DFT results

- CuSbOSe [No. 39], (110) surface plane, outermost layer Sb, subsurface Se, from the bulk band edges: HSE06 electron affinity (EA) 3.8 eV
- Rb2TeO3 [C2/m], (110) surface, ending in O over Te, Rb and O, from the bulk band edges: r2SCAN electron affinity (EA) 1.3 eV
- BaAg6F12 [R-3m], (10-11) surface, ending in Ag (out of AgF2) over 2 F (out of AgF2) and 2 F, from the bulk band edges: r2SCAN electron affinity (EA) 6.9 eV
- C₅H₆O₆U [No. 14], (010) surface plane, outermost layer H, subsurface H, H, HC (out of H₃C), O, O (out of CO), half a layer of C, half a layer of C, half a layer of C, C (out of CO), 2 H (out of H₃C), 2 O and O, from the bulk band edges: HSE06 electron affinity (EA) 3.4 eV
- MnAlF5 [Cmcm], (001) surface, ending in half a plane of Mn over 2 F, from the bulk band edges: r²SCAN+U electron affinity (EA) 2.7 eV
- strontium selenite [No. 11], (10-1) surface plane, outermost layer Se, subsurface 2 O, from the bulk band edges: HSE06 electron affinity (EA) 1.6 eV
- BaCaMgF₆ [No. 163], (10-11) surface plane, outermost layer F, subsurface BaF (out of BaF₂) and Mg, from the bulk band edges: r2SCAN electron affinity (EA) 0.8 eV
- KF·2H₂O [No. 26], (100) surface plane, outermost layer F₀.₅H₂O (out of FH₂O), subsurface H, from the bulk band edges: HSE06 electron affinity (EA) 0.7 eV
- 4H-zinc monosulfide, (10-10) surface plane, outermost layer half a layer of Zn₂S₂, subsurface ZnS, from the bulk band edges: r2SCAN electron affinity (EA) 3.7 eV; vs expt.: ZnS (cubic, F-43m): electron affinity 3.9 eV (298 K)
- Tm2OS2 [P21/c], (10-2) surface, ending in S over Tm, from the bulk band edges: r2SCAN (remark: 4f levels left out) electron affinity (EA) 2.8 eV
- Tl5Se2I [I4/mcm], (001) surface, ending in half a plane of I over 2 Tl, from the bulk band edges: r²SCAN+rVV10 electron affinity (EA) 3.7 eV
- C₁₂H₁₀Cl₃N₂Sb [No. 2], (1-10) surface plane, outermost layer H, subsurface Cl, from the bulk band edges: HSE06 electron affinity (EA) 3.5 eV
- TlYTe₂ [No. 166], (0001) surface plane, outermost layer half a layer of Tl, subsurface Te, from the bulk band edges: HSE06 electron affinity (EA) 2.4 eV
- CoB2S4O16 [P21/c], (10-2) surface, ending in half a plane of O over half a plane of O and S, from the bulk band edges: HSE06 electron affinity (EA) 4.7 eV
- K₂HgCl₄·H₂O [No. 55], (101) surface plane, outermost layer K, subsurface KH, from the bulk band edges: r2SCAN electron affinity (EA) 3.3 eV
- Tl₂CdSnTe₄ [No. 121], (100) surface plane, outermost layer 2 Te, subsurface Tl₂CdSn, from the bulk band edges: r²SCAN+rVV10 electron affinity (EA) 4.8 eV
- potassium difluorophosphate [No. 62], (100) surface plane, outermost layer half a layer of F, subsurface PO₂, F, K, half a layer of F and K, from the bulk band edges: HSE06 electron affinity (EA) 2.1 eV
- Na₂ZrGe₂O₇ [No. 2], (1-10) surface plane, outermost layer O, subsurface O and Na, from the bulk band edges: r2SCAN electron affinity (EA) 2.2 eV
- Ca₂MgO₃ [No. 164], (10-11) surface plane, outermost layer half a layer of Ca, subsurface O and Ca, from the bulk band edges: r2SCAN electron affinity (EA) -0.8 eV
- AgBSe2 [I-42d], (110) surface, ending in Se over AgB, from the bulk band edges: HSE06 electron affinity (EA) 3.1 eV
- Mg₂ScCr₃S₈ [No. 166], (01-12) surface plane, outermost layer half a layer of Mg, subsurface 2 S, from the bulk band edges: r2SCAN electron affinity (EA) 4.0 eV
- PtSnS [Pca21], (120) surface, ending in Pt over Sn2S2, from the bulk band edges: r2SCAN electron affinity (EA) 4.5 eV
- SrGe2 [Pnma], (100) surface, ending in Sr over Ge, from the bulk band edges: r2SCAN electron affinity (EA) 2.2 eV
- B1 magnesium monosulfide, (210) surface plane, outermost layer half a layer of MgS, subsurface MgS, from the bulk band edges: r2SCAN electron affinity (EA) 2.3 eV